Simulation summary

SnSiC2 (Cm) by BEEF-vdW -> formation energy from the elements 0.63 eV atom⁻¹